DFT results

Within HSE06, monoclinic MnPbF4 [C2/c, No. 15] is found to have a sizes of the largest moments within atomic spheres (Mn) of 4.25 μB. triclinic C2H8Cl3CuN [P-1, No. 2] was studied in HSE06, where its sizes of the largest moments within atomic spheres (Cu) equals 0.66 μB and its sizes of the largest moments within atomic spheres (Cl) equals 0.14 μB.